Simulation summary

crystal	space group	expt.	functional	formation energy from the elements [eV per atom]
AuAgK2F6	I4/mmm	-	r²SCAN	-1.9
Sn3Pd4LaSr2	P-4m2	-	r²SCAN	-0.8
FeSi-type OsSi	P2_13	formation enthalpy -0.338 eV/atom (298 K)	r²SCAN	-0.4
In4PdBa	Cmcm	-	r²SCAN	-0.6
UYSr2S6	P2_1/c	-	r2SCAN+rVV10	-2.2
CuY3N	Cmcm	-	r²SCAN	-0.8
RhRu4Ti5	P4/mmm	-	r²SCAN	-0.8
NaP4N7	Pmn2_1	-	r²SCAN	-0.6
Pu3CuK2O12	C2/m	-	r²SCAN	-2.2
UMn2K3Se6	C2/m	-	r2SCAN+rVV10	-1.3
SnY4SbTe2	P2/m	-	r2SCAN+rVV10	-1.4
NaCmF4	P3	-	r²SCAN	-3.9